Q: What does SCAN give for W6Cr7 (R-3m) (+1.5% biaxial strain in the (0001) plane) (remark: doubtful: the average over energy may be far from the value at the Fermi level itself, and can even change the other way)?
A: The electronic density of states near the Fermi level (within about 0.4 eV) is 0.993 states/eV per atom.

Q: What does SCAN give for orthorhombic HfNb₃O₈ (#71) (P = 3 GPa)?
A: The electronic density of states near the Fermi level (within about 0.4 eV) is 0.411 states/eV per atom.

Q: What does DFT (PBEsol) give for hexagonal VRuN₂ (#174)?
A: The electronic density of states near the Fermi level (within about 0.4 eV) is 0.759 states/eV per atom.

Task: estimate the LAK result for trigonal B₂NAs (#156) (remark: doubtful).
Answer: electronic density of states near the Fermi level (within about 0.4 eV) 0.175 states/eV per atom

Task: estimate the TPSS result for eta-MgZn2 (P63/mmc) (remark: doubtful).
Answer: electronic density of states near the Fermi level (within about 0.4 eV) 0.263 states/eV per atom

Q: What does DFT (PBEsol) give for monoclinic Sc₂TaNbRu₄Si₄ (#6) (sheared by +2.25% between the [001] and [100] axes)?
A: The electronic density of states near the Fermi level (within about 0.4 eV) is 0.576 states/eV per atom.

Q: What does DFT-LDA give for Co2Si-type dinickel germanide (sheared by +6.75% between the [010] and [001] axes) (remark: doubtful: the average over energy may be far from the value at the Fermi level itself, and can even change the other way)?
A: The electronic density of states near the Fermi level (within about 0.4 eV) is 0.480 states/eV per atom.

Task: estimate the DFT (PBE) result for trigonal SnReS₂Se₂ (#156).
Answer: electronic density of states near the Fermi level (within about 0.4 eV) 0.435 states/eV per atom

Q: What does DFT (PBEsol) give for monoclinic Co₈Si₃Ge (#6) (ferromagnetic (010) sheets with alternating magnetization)?
A: The electronic density of states near the Fermi level (within about 0.4 eV) is 1.035 states/eV per atom, the highest spin magnetic moment among all atomic sites is 0.000 Bohr magnetons and the relative energy (reference: run with ferromagnetic initial moments) is 3.83 meV per Co atom.

Q: What does DFT (PBE) give for rhombohedral CdMnSe₂ (#166) (ε_[0001] = +0.75%, uniaxial)?
A: The electronic density of states near the Fermi level (within about 0.4 eV) is 0.152 states/eV per atom, the highest spin magnetic moment among all atomic sites is 4.254 Bohr magnetons, the strain-induced change in total energy is 0.318 meV atom⁻¹ and the applied uniaxial stress (σ > 0 for tension) is 0.559 GPa.

Q: What does DFT (PBEsol) give for monoclinic Ta₄Ti₃C₇ (#8) ((001) biaxial strain, ε = -2%)?
A: The electronic density of states near the Fermi level (within about 0.4 eV) is 0.290 states/eV per atom and the avg. in-plane stress (+ = tension) is -14.20 GPa.

Q: What does DFT (PBEsol) give for cubic Pd₃Ga₇ (#229)?
A: The electronic density of states near the Fermi level (within about 0.4 eV) is 0.235 states/eV per atom.